Simulation summary

r²SCAN predicts that orthorhombic GeO8Ti2Zr (space group Pmmm, No. 47) (remark: doubtful: the cell and its end members may not have kept one structure) has a mixing energy relative to Zr3GeO8 and Ti3GeO8 in the Pmmm structure of 41.08 meV atom⁻¹.
optPBE-vdW predicts that orthorhombic GeO8TiZr2 (space group Pmmm, No. 47) (remark: doubtful: the cell and its end members may not have kept one structure) has a mixing energy relative to Zr3GeO8 and Ti3GeO8 in the Pmmm structure of 41.51 meV atom⁻¹.